| formula | space group | theory | energy of mixing from Ga4BNP4 and In4BNP4 in the Cm structure [meV/atom] |
|---|---|---|---|
| InGa$_{3}$BNP$_{4}$ | Cm | DFT (PBEsol) | 15.27 |